Computed values

DFT (PBE) run on PtNiGeSi in Pmn21, -1.6% uniaxial strain along [001] finished: DOS within ~0.2 eV of EF = 0.263 states/eV per atom
DFT (r2SCAN) run on cadmium mercury sulfide (Cd₂HgS₃) in Imm2, orthorhombic, ε_biax = -2.25% in the (001) plane (remark: without LO-TO splitting) finished: highest optical phonon frequency at Γ = 293 1/cm
PET-MAD-S 1.6+D3(BJ) (machine-learned potential) run on ordered Si₀.₅Ge₂.₅N₄ in Pm, monoclinic, ε_biax = -0.75% in the (001) plane finished: mean atomic volume = 11.8 Å^3/atom
DFT (PBE) run on Cu₃BiP₂Cl₂ in Fmm2, orthorhombic, external pressure of 3 GPa finished: lattice parameter a = 6.168 Å, lattice parameter b = 8.557 Å, c-axis lattice parameter = 11.98 Å, density ρ = 5.591 g/cc, mean nearest-neighbour (NN) spacing = 2.317 Å, average distance from the Bi site to its 2 nearest neighbors = 2.790 Å
HSE06+D3(BJ)-ATM run on copper gallium scandium oxide (Cu₂GaScO₄) in P3̄m1, trigonal, lattice parameters set to Cu₂GaAlO₄ values finished: calculated minimum vertical band gap = 3.309 eV
DFT (PBEsol) run on Mg₄TeO₇ in F4̄3m, cubic (remark: doubtful) finished: hole eff. mass (directional harmonic avg.) = 2.115 m0
DFT (PBE) run on InGaO3 in R-3, -1.6% uniaxial strain along [1-100] finished: lattice parameter a = 5.240 Å, c-axis lattice parameter = 14.33 Å, density ρ = 6.723 g/cc, mean nearest-neighbour (NN) spacing = 2.002 Å, shortest O–neighbor distance in the first coordination shell = 1.967 Å, largest O–ligand distance in the first coordination shell = 2.310 Å
DFT (PBE) run on Ti4MoC5 in R-3m, +0.5% uniaxial strain along [0001] finished: DOS within ~0.2 eV of EF = 0.252 states/eV per atom, energy relative to the unstrained structure = 0.304 meV atom⁻¹, uniaxial normal stress (compression negative) = 2.191 GPa
DFT (r2SCAN) run on Cd₅Hg₂SeTe₆ in Imm2, orthorhombic, ε_biax = +2% in the (001) plane finished: mean atomic volume = 34.7 Å^3/atom
DFT (PBEsol) run on ZrSnS2Se2, sheet, +2% biaxial strain in its plane finished: VBM depth below vacuum = 6.28 eV
DFT (PBE) run on aluminum nitride, freestanding sheet finished: wavenumber of the lowest-lying optical phonon at the Brillouin zone centre (negative if imaginary) = 408.1 1/cm
GFN1-xTB (tight binding) run on Ga3Al4PAs6 in Cm, -1% biaxial strain in the (100) plane finished: energy relative to the unstrained structure = 1.785 meV atom⁻¹, average in-plane stress (σxx + σyy)/2 (tensile > 0) = -1.287 GPa